Crystal, Space group, Functional, Result
scheelite-type KIO4, -, diffusion Monte Carlo on cohesion (with LDA's fixed nodes), DMC cohesive energy 2.89 eV per atom
tetragonal AgBaF4, I4/mcm, r²SCAN, density 5.03 g/cm^3; decomposition energy ΔE_d (compound minus competing phases) -9 meV atom⁻¹; cohesive energy 4.17 eV per atom